DFT results

Formula  Case  Functional  Remark  Result
the reaction AlI* → Al* + I* on Al/Cu-terminated η2-CuAl(001) (axes b < c < a)  -  rev-vdW-DF2  this method missed its lab check  activation barrier from the adsorbed reactant 0.15 eV; energy of the transition state relative to the gas-phase reactant -1.96 eV
reaction Ru(EtCp)2* → Ru(EtCp)* + (EtCp)* on Ru(10-15) precovered with 5.9 O per nm²  1.69 nm² cell  RPBE//rev-vdW-DF2  the layer rearranges into a higher form than its reference, and a lower one may exist; an adsorbate's ring lies on the surface, and has nearly left its metal; an adsorbed state may be short-lived; the search may have missed a lower arrangement of the layer; the reactant is unbound in this method, so this means little  activation barrier from the adsorbed reactant 0.32 eV
bond scission in SiFCH₃* to give CH₃* and SiF* on NiSi(010) with a mixed Ni–Si termination (axis convention b < a < c)  -  optB88-vdW//rev-vdW-DF2  the same calculation in rev-vdW-DF2 missed its lab check  activation barrier from the adsorbed reactant 0.67 eV
the reaction AlH(CH3)Cl* → AlHCl* + CH3* on Al/Cu-terminated θ-CuAl2(101)  -  RPBE//rev-vdW-DF2  -  activation barrier from the adsorbed reactant 0.58 eV; energy of the transition state relative to the gas-phase reactant -0.21 eV
H atom transfer from adsorbed CH₃CCH₂ to the Al-terminated Ni₂Al₃(101̄1) surface, leaving CH₃CCH*  -  r2SCAN+rVV10//rev-vdW-DF2  the same calculation in rev-vdW-DF2 missed its lab check  activation barrier from the adsorbed reactant 0.60 eV
reaction AlH2(Cp)* → AlH(Cp)* + H* on Al-terminated D023-ZrAl3(110)  -  optB88-vdW//rev-vdW-DF2  the same calculation in rev-vdW-DF2 missed its lab check  activation barrier from the adsorbed reactant 0.40 eV; energy of the transition state relative to the gas-phase reactant -2.01 eV
the reaction SiFI* → SiF* + I* on Si-terminated Mo5Si3(110)  -  RPBE//rev-vdW-DF2  -  activation barrier from the adsorbed reactant 0.37 eV
the reaction CH3CH(CH)N* → CH3C(CH)N* + H* on Co/Si-terminated CoSi2(110)  -  optB88-vdW//rev-vdW-DF2  the same calculation in rev-vdW-DF2 missed its lab check  activation barrier from the adsorbed reactant 0.80 eV